{"compound": "Au2AgPb", "space_group": "P-6m2", "system": "at 0.5 GPa", "method": "LDA", "volume [Å³/atom]": 21.6}
{"compound": "Hf5NbN6", "space_group": "C2/m", "system": "+1% uniaxial strain along [100]", "method": "MACE-MPA-0 (machine-learned potential)", "volume [Å³/atom]": 11.6}